DFT results

Q: What does r²SCAN give for IrPtZnGa in No. 47?
A: The elastic constant C11 is 244 GPa, the elastic constant C12 is 202 GPa, the elastic constant C13 is 192 GPa, the elastic constant C22 is 327 GPa, the elastic constant C23 is 156 GPa and the elastic constant C33 is 315 GPa.